Compound & System & Theory & Remark & Core-level C 1s binding energy (from the vacuum level of the adsorbate-free surface, calibrated to one measured line) [eV] \\
\hline
amorphous SiO2 bearing 2.1 trimethylsiloxy (OSiMe3) groups and 2.1 OH per nm² & surface C atom (bonded to 3 H, and to C of the adsorbate; 1.0 Å below the adsorbate-free surface's top heavy atom) beside reacted tBuCOOH (turned into C6H13O2 (with CH3 from the slab, on Si)), at a coverage of 0.69/nm² & HSE06 ΔSCF on r2SCAN+rVV10 geometries & its lab check passed, but had no case like this; one small patch, and a learned potential made the glass; the surface is metastable, as it has a lower form; other products may be lower & 289.29 \\
fluorinated m-HfO2(001) with 7.6 bridging F/nm² & C atom (bonded to O and Mo; one of 6 alike) of intact adsorbed Mo(CO)6, at a coverage of 0.95/nm² & HSE06 ΔSCF on r2SCAN+rVV10 geometries & its lab check passed, but had no case like this; one of several forms of this termination; the surface is metastable, as it has a lower form & 293.99 \\